First-principles data

the reactant complex of the gas-phase ligand exchange TaCp(CO)4 + AlCl3 → TaCl(CO)4 + AlCpCl2 (singlet spin state) was studied in ωB97X-D3(BJ), where its Ta-C internuclear distance for the bond broken in going from reactants to products equals 2.39 Å, its MBO of the Ta–C bond that breaks in the reaction equals 1.99, its Al-Cl internuclear distance for the bond broken in going from reactants to products equals 2.12 Å, its MBO of the Al–Cl bond that breaks in the reaction equals 1.09, its distance between the Ta and Cl atoms that become bonded in the reaction equals 4.32 Å and its MBO of the Ta–Cl bond that forms in the reaction equals 0.03.